## interfacial diffusion of In at the Rh(111)/α-quartz SiO$_2$(0001) coincidence interface with O termination, matched at 13:4 surface cells, rotated by 13.9°, SiO2 strained by -1.5% and -1.5%
r2SCAN results
remark: this method missed its lab check; an idealized interface; metastable, as the host can rebuild around the defect
segregation energy from its most stable site in bulk Rh (negative if bound): -1.15 eV

## F GB diffusion in fcc Rh (along the Σ3(112)[1$\bar{1}$0] STGB)
r2SCAN results
remark: this method missed its lab check
segregation energy from its most stable site in bulk Rh (negative if bound): -1.04 eV

## C diffusion along the coincidence interface of Rh(111) with N-terminated wurtzite AlN(000-1), matched at 4:3 surface cells, rotated by 30°, AlN strained by -0.1% and -0.1%
PBEsol results
remark: the same calculation in r2SCAN missed its lab check; an idealized interface
segregation energy from its most stable site in bulk Rh (negative if bound): -0.28 eV

## B diffusion along the coincidence interface of Rh(111) with TiN(001), matched at 16:11 surface cells, rotated by 4.3°, TiN strained by 2.4% and -0.8%
RPBE results
remark: the same calculation in r2SCAN missed its lab check; an idealized interface
segregation energy from its most stable site in bulk Rh (negative if bound): -1.03 eV

## Mo diffusion along the coincidence interface of Rh(111) with Si-terminated 3C-SiC(111), matched at 4:3 surface cells, rotated by 30°, SiC strained by 0.7% and 0.7%
r2SCAN results
remark: this method missed its lab check; an idealized interface
segregation energy from its most stable site in bulk Rh (negative if bound): -0.07 eV

## B diffusion along the coherent interface of Rh(111) with Ru(0001), matched at 1:1 surface cells, rotated by 0°, Ru strained by -0.6% and -0.6%
r2SCAN results
remark: this method missed its lab check; an idealized interface
segregation energy from its most stable site in bulk Rh (negative if bound): -0.07 eV